According to RPBE on rescaled r²SCAN geometries, a pair of substitutional aluminum (replacing ruthenium) and interstitial nitrogen atoms in Ru (No. 194) (supercell with 96 lattice sites) (remark: not checked against measurements; the interaction reaches far, so further shells and periodic images may matter) has a binding energy (of the most stable configuration found, positive if they attract) of 0.350 eV. According to DFT (r2SCAN), a pair of substitutional magnesium (replacing molybdenum) and interstitial carbon atoms in Mo (No. 229) (3.50 Å pair in a 108-site cell, 2 host atoms common to both first shells, C–Mo coordination number 6) (remark: not checked against measurements; the interaction reaches far, so further shells and periodic images may matter) has a binding energy (positive if they attract) of 0.245 eV. According to PBEsol on rescaled r²SCAN geometries, a pair of substitutional Al and Mo atoms on the Cu sublattice of Cu (No. 225) (supercell of 108 sites, pair distance 3.54 Å, ideal sites 3.57 Å apart, 4 shared host neighbours) (remark: the same calculation in r2SCAN missed its lab check on indium's pairs in Cu and Ag; may not be converged with the k-mesh) has a binding energy (positive if they attract) of 0.042 eV.